First-principles data

CrO₄Y₂ (space group I4/mmm, tetragonal); r2SCAN+U; volume: 12.7 Å³ per atom
BaIn2SnS6 (space group C2/m); DFT-PBE; density: 3.97 g/cm³; energy above competing phases: 30 meV/atom; cohesive energy: 3.66 eV/atom
F₆SiV (space group Fm3̄m, cubic); r2SCAN+U (remark: the magnetic order is undecided); largest atomic moment: 2.31 μB; magnetisation: 0.00 T; lead of parallel spins over the best other order: -0.5 meV per magnetic atom
Cl₃CsV (space group P6₃/mmc, hexagonal), transition: Néel; r2SCAN linear response, mean field; mean-field Néel temperature by linear response: 472 K